Simulation summary

## (CH$_{3}$)$_{3}$CNH$_{2}$ adsorbed on the Ru(0001) surface precovered with 9.8 × 10^14 O atoms/cm², 1.02 nm² cell
RPBE//rev-vdW-DF2 results
remark: the same calculation in rev-vdW-DF2 missed its lab check on clean surfaces
adsorption energy (negative if bound): -0.41 eV
change in adsorption energy from the clean surface (positive if weaker): -0.10 eV

## SiI$_{3}$N(CH$_{3}$)$_{2}$* on TiSi$_{2}$(131) (C54 phase, Si/Ti termination, cell with a < b < c)
rev-vdW-DF2 results
remark: this method missed its lab check; an adsorbed state has a lower form, perhaps behind a barrier; some starts fell apart, so it may be short-lived
adsorption energy (negative if bound): -1.82 eV
formation energy (against CH4(g), NH3(g), SiH4(g), HI(g) and H2(g)): -2.48 eV

## O$_{2}$ on SH/H-terminated Ge(100)-(2×1), one of each per dimer, with the SH groups all on one side of the dimer row, coverage 0.78 per nm², intact
HSE06-D3//r2SCAN+rVV10 results
remark: not checked against measurements; at best metastable, as a reacted form is lower in r2SCAN+rVV10
adsorption energy (negative if bound): -0.09 eV

## Ta(CH$_{3}$)$_{3}$Cl$_{2}$ on CH$_{3}$CH(CH$_{2}$)CH$_{3}$-covered, Al-terminated Al$_{3}$Ta(110) (CH$_{3}$CH(CH$_{2}$)CH$_{3}$ coverage 3.6 nm⁻²), 1.4 nm² cell
r2SCAN+rVV10//rev-vdW-DF2 results
remark: the same calculation in rev-vdW-DF2 missed its lab check on clean surfaces
adsorption energy (negative if bound): -0.51 eV

## N adatom on the bare α-Al$_{2}$O$_{3}$(1$\bar{1}$02) surface, coverage 0.82 per nm²
rev-vdW-DF2//r2SCAN+rVV10 results
remark: not checked against measurements
adsorption energy (negative if bound): -1.13 eV
adsorption energy (against half a free N2 molecule): 4.02 eV

## Rh(acac)3 on Rh(100), acac: acetylacetonate
optB88-vdW//rev-vdW-DF2 results
remark: the same calculation in rev-vdW-DF2 missed its lab check
adsorption energy (negative if bound): -2.92 eV
formation energy (against Rh(s), CH4(g), H2O(g) and H2(g)): 13.21 eV

## SiH3N(CH3)2 adsorbed on Si-terminated CoSi2(111) precovered with 1.3 iPr-amd per nm², 1.49 nm² cell, iPr-amd: N,N'-diisopropylacetamidinate
optB88-vdW//rev-vdW-DF2 results
remark: the same calculation in rev-vdW-DF2 missed its lab check on clean surfaces; it may split as it lands
adsorption energy (negative if bound): -0.36 eV

## adsorbed CH$_{4}$ on α-quartz SiO$_{2}$(0001) carrying 9.7 F per square nanometre, coverage 0.70 per nm², intact
HSE06-D3//r2SCAN+rVV10 results
remark: not checked against measurements
adsorption energy (negative if bound): -0.13 eV